DFT results

H interstitial near SiO2/Si(001) with 1.5% biaxial tension, 1.2 Å into the amorphous SiO2 from interface 1, bonded to 1 Si at charge +1, bonded to 1 H at charge -1 by hybrid DFT (HSE06) (remark: one site in one model; one charge is only metastable; includes a wider rearrangement of the stack; its rebonding leaves an atom further out short of a bond; the H stays a proton, with its electrons on the stack's own atoms; this method missed its lab check) -> Fermi energy relative to the Si VBM at which charge states +1 and 0 are equally stable 1.25 eV, trap depth below the Si conduction band, +1/0 transition -0.37 eV, thermodynamic transition level ε(+1/0) relative to the valence band maximum of amorphous SiO2 4.84 eV, (+1/0) charge transition level below the CBM of amorphous SiO2 2.63 eV